{"compound": "CrMoCN", "space_group": "P3m1, No. 156", "system": "(11-20) facet, 7.0 Å slab", "method": "PBE", "remark": "doubtful", "specific surface energy [J m⁻²]": 2.40}
{"compound": "CdZnSe2 (cadmium zinc selenide)", "space_group": "P3m1, No. 156", "system": "(11-20) facet, 8.4 Å slab", "method": "PET-OMAD-S (machine-learned potential)", "specific surface energy [J m⁻²]": 0.28}
{"compound": "tetragonal BaO2", "system": "(0 0 1) facet, 13.7 Å slab", "method": "r2SCAN", "specific surface energy [J m⁻²]": 0.34}
{"compound": "MgZnO2 (magnesium zinc oxide)", "space_group": "R-3m, No. 166", "system": "(11-20) facet, 8.9 Å slab", "method": "PBE", "remark": "doubtful: it includes the strain energy of another functional's geometry", "specific surface energy [J m⁻²]": 1.66}
{"compound": "CoNi2Si6", "space_group": "I4/mmm", "system": "(100) surface, 5.7 Å film", "method": "PBEsol", "specific surface energy [J m⁻²]": 1.76}
{"compound": "α-Li2O", "system": "(1 1 0) facet, 4.9 Å slab", "method": "PW91", "remark": "doubtful: it includes the strain energy of another functional's geometry", "specific surface energy [J m⁻²]": 0.95}
{"compound": "GeSiO4", "space_group": "Pmn2_1, No. 31", "system": "(1 0 0) facet, 8.4 Å slab", "method": "PBEsol", "specific surface energy [J m⁻²]": 2.28}
{"compound": "fcc Cd", "system": "(1 1 1) facet, 7.6 Å slab", "method": "PET-OMat-S (machine-learned potential)", "specific surface energy [J m⁻²]": 0.32, "expt.": "Cd (phase not stated): mean surface energy 0.675 J/m² (563 to 573 K)"}
{"compound": "ZrAs2 (zirconium arsenide)", "space_group": "Pnma, No. 62", "system": "(0 1 0) facet, 7.3 Å slab", "method": "LDA", "specific surface energy [J m⁻²]": 1.54}
{"compound": "In2Ga2AlAs5 (indium gallium aluminum arsenide)", "space_group": "R3m, No. 160", "system": "(11-20) facet, 4.1 Å slab", "method": "PET-OMat-S (machine-learned potential)", "specific surface energy [J m⁻²]": 0.41}
{"compound": "fcc Ca", "system": "(1 1 0) facet, 9.8 Å slab", "method": "MEAM (force field)", "specific surface energy [J m⁻²]": 0.47}
{"compound": "CaHfPt2", "space_group": "Amm2", "system": "(010) surface, 6.8 Å film", "method": "PET-OMAD-S (machine-learned potential)", "specific surface energy [J m⁻²]": 1.29}